DFT results

We ran rev-vdW-DF2 on a bilayer of GaSe-type GaInSe2 (Se-In-Ga-Se from the bottom) on GaSe-type GaInSe2 (Se-Ga-In-Se from the bottom) in AbbA BaaB stacking (site order: bottom to top, uppercase = anion) (remark: not checked against measurements) and found that its VBM relative to the vacuum level above is -5.694 eV and its E_CBM − E_vac (top side) is -4.722 eV. When a W_Ga center in 3C-gallium(III) phosphide (charge +1, spin 1, about Td symmetry, nucleus: P with 1 W at 2.36 Å and 3 Ga at 2.40 Å, 2.36 Å from the atom with the most spin, mean of 4 alike) is calculated with HSE06 (remark: the isotropic part lacks core polarization), the isotropic ³¹P hyperfine coupling constant is -50.6 MHz and the dipolar ³¹P hyperfine coupling T (A∥ = A_iso + 2T) is -4.14 MHz.